{"formula": "Si", "case": "pair made of a Pt substitutional and an As substitutional, charge -1, spin 1, about C3v symmetry, nucleus: Si with 4 Si at 2.36 Å, 5.93 Å from the atom with the most spin, mean of 6 alike", "xc": "hybrid DFT (HSE06)", "remark": "the ground state is unsure; sensitive to the k-mesh; the isotropic part lacks core polarization", "Fermi-contact hyperfine coupling a for silicon-29 [MHz]": -20.3, "anisotropic ²⁹Si hyperfine constant b (A∥ = a + 2b) [MHz]": -2.10}